DFT results

AlMe2(OiPr) adsorbed on amorphous Si3N4 with 4.3 NH2 and 4.3 NH per nm², coverage 0.86 per nm², intact by r2SCAN+rVV10 (remark: one small patch, and a learned potential made the glass; the surface is metastable, as it has a lower form) => Bader net charge on the adsorbed molecule or its fragments 0.01 e, vacuum-level change caused by the adsorbate 0.70 eV
a-InGaZnO (In:Ga:Zn = 4:2:3), O atom (bonded to 1 In, 1 Ga and 1 Zn; 3.36 Å from the defect) at an O vacancy holding one H (charge +1; as H on metal; the missing O was bonded to 2 In and 2 Zn; nearest metals In at 2.0 Å, Zn at 2.2 Å, In at 2.3 Å, Zn at 2.6 Å and In at 3.4 Å) by DFT-r2SCAN (remark: such values missed their lab check; a learned potential made the glass) => nuclear quadrupole coupling constant C_Q of ¹⁷O 4.18 MHz, EFG asymmetry parameter η 0.33
substrate-free ZrO2 film with a thickness of 6 cation layers, cut parallel to the (001) plane of the polar Pca21 crystal, polar axis c, with 1 × (O²⁻ added on the positive face and O²⁻ taken off on the negative face) per 27 Å² cell, faces named by its polarization as cut by HSE06 on r2SCAN+rVV10 geometries (remark: not checked against measurements; the film left that phase as it relaxed, and what it became depends on the search; the k-mesh can miss a band edge) => ionization potential (IP) on the positive-polarization side 7.77 eV, ionization energy of the negative polar surface 8.04 eV, χ (P⁺ surface) 2.72 eV, EA of the negatively polarized surface 2.99 eV, theoretical bandgap energy (counting any surface states) 5.0 eV
Co [Fm-3m, No. 225], freestanding [100]-oriented nanowire, 0.59 nm in diameter,, 9 atoms per unit cell by DFT-PBEsol => mean bond-length relaxation (d_relaxed − d_ideal)/d_ideal from the ideal cut -2.9 %, maximum transverse internuclear separation d_max in the wire 4.6 angstrom
4H-SiC [P63mc, No. 186], Cl_C center, hexagonal C site, spin moment 1 μB in charge state +2 and 0 μB in charge state +1 by HISS (remark: the spin is unsure; such values missed their lab check) => vertical emission energy for radiative electron capture at charge state +2 0.67 eV, vertical optical transition energy for electron ionization at q = +1 1.62 eV, vertical transition energy for radiative hole capture, initial charge state +1 2.06 eV, Franck-Condon photoionization energy for hole release from charge +2 3.01 eV
clean TiN (100) facet, MoCl5 adsorbed on a full inhibitor layer of acetic acid (bound by AcOH → C2H3O2* + ½ H2; 5.6 per nm²), less one molecule per cell,, 1.78 nm² of surface per supercell by transition-state theory on r2SCAN+rVV10 (remark: not checked against measurements; with estimated vibrations) => Arrhenius activation energy for molecular desorption (400 °C) 3.66 eV, log10 A (s⁻¹), molecular desorption, 400 °C 19.3, log10 of the molecular desorption rate constant in s⁻¹ at 250 °C -16.1, log10 of the molecular desorption rate constant in s⁻¹ at 400 °C -8.2, log10 of the molecular desorption rate constant in s⁻¹ at 550 °C -3.2
NbI5 adsorbed on Si-terminated NbSi2(10-12) by rev-vdW-DF2 (remark: some starts fell apart, so it may be short-lived) => change in zero-point vibrational energy (ZPVE) upon adsorption 0.01 eV, net adsorbate charge (Bader partitioning of the electron density) -0.67 e, work function shift on adsorption at 1 adsorbate per 1.53 nm² 0.32 eV, highest harmonic wavenumber of the adsorbate 182 cm^-1
GaAs [F-43m, No. 216], As PKA, 4-fold coordinated by Ga, 144 atoms in the cell, 0 K, knock-on direction ≈3° from [111] and 68° from an outward bond vector, Ga atom 4.2 Å ahead and 2.1 Å off that line, one run with recoil energy 11.9 eV by r2SCAN molecular dynamics => number of surviving As vacancies 1, number of surviving Ga vacancies 0.00, number of surviving interstitials, off-site atoms and antisites 2, number of replacement atoms (excluding antisites) 0.00, distance between the initial and final positions of the primary knock-on atom (PKA) 4.2 angstrom
Mo_4 on single-layer MoSe2, no reaction with the surface by rev-vdW-DF2 (remark: the same calculation in r2SCAN+rVV10 missed its lab check; rests on an intact structure that is metastable against reacting with the surface) => energy of the heaped or upright form less the flat-lying form -0.62 eV
a-InGaZnO (In:Ga:Zn = 2:2:1), H atom (of a hydroxyl; nearest O at 1.044 and 1.34 Å; its O has Zn at 1.93 Å (which has 4 O), In at 2.13 Å (6 O), In at 2.29 Å (5 O)) at interstitial H (charge -1; as a hydroxyl; nearest metals Zn at 2.3 Å, Ga at 2.4 Å, Ga at 2.4 Å, In at 2.8 Å and In at 2.9 Å) by DFT-r2SCAN (remark: such values missed their lab check, which had only other elements; a learned potential made the glass; it may ionize in a larger cell; metals trap two of the electrons, and in HSE06 such forms are almost never as stable as charge +1) => C_Q(²H) 0.116 MHz, EFG asymmetry parameter η 0.14
CoSi2 [Fm-3m, No. 225], Ta_Si center by optB86b-vdW on r2SCAN geometries (remark: not checked against measurements) => E_sol(Ta), μ_Ta = E_bulk(Ta), μ_Si = E_bulk(Si) 0.51 eV
RhAl [Pm-3m, No. 221], v_Al center by RPBE (remark: the same calculation in r2SCAN missed its lab check on diffusion in compounds) => defect formation energy (effective), E_f^eff, for the on-stoichiometry crystal at 300 °C 0.76 eV
a-InGaZnO (In:Ga:Zn = 5:1:6), In atom (bonded to 5 O at 2.12 to 2.18 Å), melt-quench model no. 3, without defects by r2SCAN with semicore states (remark: such values missed their lab check, which had only other elements; a learned potential made the glass) => QCC C_Q for In-115 -188 MHz
single Sr atom inserted into an organosilicate glass network (SiCOH) with a 2:3 ratio of methyl groups to Si atoms, charge state +1, EF at midgap, averaged over the lowest-energy site of each cell by DFT-r2SCAN (remark: not checked against measurements; the glass is a bond-switching model) => formation energy in the Sr-rich limit (bulk Sr reference) -0.37 eV, formation energy with μ_Sr set to the energy of an isolated Sr atom -2.20 eV
single absorbed water molecule in amorphous In2O3 (as H2O or 2 OH), mean over sites beside voids, Fermi level at the conduction band minimum, against water vapour by HSE06 (relaxed in HSE06) (remark: a learned potential made the glass; not checked against measurements, and a related check on crystals missed; without dispersion) => formation energy (charge 0, as two hydroxyls) -1.14 eV, formation energy (charge 0, as a whole molecule) -0.46 eV
a-InGaZnO (In:Ga:Zn = 3:1:2), O atom (bonded to 2 In and 2 Zn; 3.58 Å from the defect) at an O vacancy holding two H (charge +2; as one H on metal and a hydroxyl; the missing O was bonded to 2 In, 1 Ga and 1 Zn; nearest metals In at 2.0 Å, In at 2.2 Å, Ga at 2.2 Å, Zn at 2.9 Å and Ga at 3.4 Å) by HSE06 on r2SCAN geometries (remark: such values missed their lab check; a learned potential made the glass) => nuclear quadrupole coupling constant C_Q of ¹⁷O 2.91 MHz